Computed values

r2SCAN predicts that tetragonal Y2Pd8As [No. 123] has a n(As 4p) per atom summed over filled states of 3.4 and a normalized first moment of the occupied As 4p projected density of states about EF of -4.99 eV.
r2SCAN shifted to the HSE06 gap gives rhombohedral LuGa(BO3)2 [No. 148] a real part of the refractive index at 589 nm with the electric field perpendicular to c of 1.83 and a refractive index for 589 nm light polarised parallel to the c-axis of 1.77.
r2SCAN gives hexagonal YIrBi [No. 189] a CIELAB lightness L* of 70, a CIELAB red-green coordinate a* of 4, a yellowness (b*) of -8 and a metric chroma C*ab of 8.
r2SCAN+rVV10 predicts that rhombohedral K4ThPu3S8 [No. 166] has a ΔHf of -1.99 eV per atom.
r2SCAN+rVV10 shifted to the HSE06 gap gives Cs3AcU2Te6 [C2/m] a zero-frequency electronic refractive index of 2.42, an electronic part of the relative permittivity (εel) of 5.86, a refractive index n (λ = 589 nm) of 2.25, an optical anisotropy Δn in the long-wavelength limit of 0.196, a 589 nm birefringence of 0.112 and a threshold energy for direct absorption of 1 per micrometer of 1.35 eV.
r2SCAN predicts that tetragonal FrCuF3 [No. 140] has a calculated direct band gap of 2.04 eV and a bandgap calculated with spin–orbit coupling (SOC) of 2.03 eV.
r2SCAN predicts that tetragonal LaPdCuSi2 [No. 119] has a V/N of 17.7 Å3/atom.
r2SCAN gives cubic WCr [No. 221] a plasma frequency of 5.06 eV, a Fermi velocity vF (rms) of 5.28 ×10⁵ m/s, a ρλ of 11.0 ×10⁻¹⁶ Ω m² and a spin polarization of the current of -17 %.
r2SCAN+rVV10 gives orthorhombic RbYbGaTe3 [No. 63] a NN Ga–Te separation of 2.62 Å, a NN Yb–Te separation of 3.10 Å and a NN Rb–Te separation of 3.69 Å.
r2SCAN predicts that hexagonal Hf3Ni2IrGa3 [No. 189] has a real part of the relative permittivity at 633 nm of 13 and a dielectric loss factor ε″ at 633 nm wavelength of 20.
r2SCAN gives hexagonal Ti6AlSn [No. 187] a n(Sn 5p) per atom summed over filled states of 3.3 and a normalized first moment of the occupied Sn 5p projected density of states about EF of -3.30 eV.
r2SCAN gives tetragonal La2PdGa3Ge4 [No. 115] an interband part of Im ε(ω) at a photon energy of 0.5 eV of 77, an interband part of Im ε(ω) at a photon energy of 0.75 eV of 40, an interband part of Im ε(ω) at a photon energy of 1 eV of 37, an interband part of Im ε(ω) at a photon energy of 1.25 eV of 36, an interband part of Im ε(ω) at a photon energy of 1.5 eV of 30 and an interband part of Im ε(ω) at a photon energy of 2 eV of 26.
r2SCAN+rVV10 gives Rb3Sc2InS6 [C2/m] a distance to the convex hull of 35 meV/atom, an energy of cohesion of 4.38 eV per atom and a theoretical density of 3.71 g cm⁻³.
r2SCAN+rVV10 gives monoclinic SrPd2Bi3 [No. 12] a Vzz(Sr) of 4.06 ×10²¹ V/m², an EFG asymmetry parameter η at the Sr site of 0.55, an absolute value of eQV_zz/h at the strontium nucleus of 29.9 MHz and a frequency of the uppermost Sr NQR line of 4.87 MHz.
r2SCAN gives tetragonal Ag3IrO4 [No. 91] an average spin moment per Ir atom including induced moments of 1.75 μ_B.
r2SCAN predicts that Pd2AuBi2 [Immm] has a bandgap calculated with spin–orbit coupling (SOC) of 0.00 eV.